Calculated properties

With r²SCAN+rVV10 with HSE06 band edges, we obtain for the H interstitial (H_i) in PdGeO4 (C2/m, #12) (remark: further charges may be stable) a full width at half maximum of the emission band at 300 K for hole capture at charge 0 of 0.56 eV. Calculations on C at the Zr position (C_Zr) in polar orthorhombic ZrO2 with DD-RSH-CAM yield a luminescence band width at 300 K for capture of an electron by the defect with charge +1 of 0.76 eV. Calculations on a missing O atom (V_O) in Li4WO5 (P-1, #2) (2i site at (0.28, 0.01, 0.25)) with r²SCAN with HSE06 band edges (remark: further charges may be stable) yield a full width at half maximum of the emission band at 300 K for hole capture at charge +1 of 0.75 eV. With r²SCAN with HSE06 band edges, we obtain for P vacancy in Zn2Ge2AsP3 (C2) (site 2b at 0 0.76 0.5) (remark: further charges may be stable) a luminescence band width at 300 K for capture of an electron by the defect with charge 0 of 0.24 eV. Calculations on interstitial Mg in Mg4Nb2O9 (P-3c1) with r²SCAN with HSE06 band edges (remark: further charges may be stable) yield a full width at half maximum of the emission band at 300 K for hole capture at charge +1 of 0.43 eV. Calculations on N at the O position (N_O) in Ca4Al2Si2O11 (C2, #5) (crystallographic site 4c, frac. coords. [0.02, 0.79, 0.75]) with r²SCAN with HSE06 band edges yield a luminescence band width at 300 K for capture of an electron by the defect with charge 0 of 0.82 eV. With r²SCAN with HSE06 band edges, we obtain for Mo at the vanadium position (Mo_V) in brannerite-type ZnV2O6 (remark: further charges may be stable) a full width at half maximum of the emission band at 300 K for hole capture at charge 0 of 0.55 eV. Calculations on Sn at the Bi position (Sn_Bi) in CaBi2Ta2O9 (Cmc2_1, #36) with r²SCAN with HSE06 band edges yield a full width at half maximum of the emission band at 300 K for hole capture at charge -1 of 0.63 eV.